Simulation summary

With RPBE on rescaled r2SCAN geometries, we obtain for a free-standing 0.61 nm thick (110) film of NiAl [Pm-3m] (3 atomic layers, with 8.6 N atoms/nm² adsorbed in an ordered layer on the top face, 300 K, current along [001]) (remark: not checked against measurements) a ballistic conductance per unit width G/W of 5.32 G₀/nm, a ballistic conductance per unit cross-sectional area of 0.667 ×10¹⁵ S/m², an area-normalized ballistic conductance relative to bulk of 0.690, a conductivity normalised by its bulk value at the same constant τ of 0.373 and a G_bal/G_bal,clean along the same crystal direction of 0.576. With PBEsol on rescaled r2SCAN geometries, we obtain for an unsupported (10-10) film with a thickness of 1.9 nm, made of Os [No. 194] (16 atomic layers, both faces Os-terminated and cut 0.79 Å above the next layer, 300 K, current along [0001]) (remark: not checked against measurements; functionals differ widely on its moments) a width-normalized ballistic conductance at ΔE_F = -0.2 eV of 25.9 G₀/nm, a width-normalized ballistic conductance at ΔE_F = -0.1 eV of 24.3 G₀/nm, a width-normalized ballistic conductance at ΔE_F = +0.1 eV of 25.2 G₀/nm and a width-normalized ballistic conductance at ΔE_F = +0.2 eV of 25.3 G₀/nm. With PBEsol on rescaled r2SCAN geometries, we obtain for a free-standing 1.17 nm thick (110) film of Ta [Im-3m] (5 atomic layers, with 6.5 O atoms/nm² adsorbed in an ordered layer on the top face, 300 K, current along [1-1-1]) (remark: not checked against measurements) a ballistic conductance per unit width G/W of 15.5 G₀/nm, a ballistic conductance per unit cross-sectional area of 1.03 ×10¹⁵ S/m², an area-normalized ballistic conductance relative to bulk of 0.574, a conductivity normalised by its bulk value at the same constant τ of 0.319 and a G_bal/G_bal,clean along the same crystal direction of 0.775. Calculations on an unsupported (001) film with a thickness of 0.75 nm, made of titanium silicide TiSi [No. 62] (12 atomic layers, both faces Si/Ti-terminated and cut 1.13 Å above the next Si/Ti layer, 300 K, current along [010]) with PBEsol on rescaled r2SCAN geometries (remark: not checked against measurements) yield a width-normalized ballistic conductance at ΔE_F = -0.2 eV of 5.53 G₀/nm, a width-normalized ballistic conductance at ΔE_F = -0.1 eV of 4.75 G₀/nm, a width-normalized ballistic conductance at ΔE_F = +0.1 eV of 3.04 G₀/nm and a width-normalized ballistic conductance at ΔE_F = +0.2 eV of 3.17 G₀/nm.